Simulation summary

RPBE run on B2 LiAg (remark: not checked against measurements) finished: ballistic conductance per area (across the (001) plane) = 0.707 ×10¹⁵ S/m², ballistic conductance per area (across the (110) plane) = 0.684 ×10¹⁵ S/m², ballistic conductance per area (across the (111) plane) = 0.733 ×10¹⁵ S/m², ballistic conductance per area (mean over all planes) = 0.707 ×10¹⁵ S/m²